Calculated properties

Within TASK, O_i point defect near the interface of a-Al2O3 on a-InGa3Zn2O8 (host a-Al2O3, depth from interface 2: 2.9 Å, bonded neighbors: 4 Al at q = +2, 3 Al at q = -2) (remark: one site in one model; shallow levels aren't counted) is found to have a stable charge state at the VBM of amorphous InGa3Zn2O8 of 0.00 e and a defect charge state with the Fermi level at the conduction band edge of amorphous InGa3Zn2O8 of -2 e.

Within TASK, an O vacancy with added N near the interface of amorphous HfO2 on amorphous InGa3Zn2O8 (2.5 Å into the amorphous InGa3Zn2O8 from interface 1) (remark: one site in one model; shallow levels aren't counted; includes a wider rearrangement of the stack; its depth differs with its charge) is found to have a stable charge state at the VBM of amorphous InGa3Zn2O8 of 4 e and a defect charge state with the Fermi level at the conduction band edge of amorphous InGa3Zn2O8 of -1 e.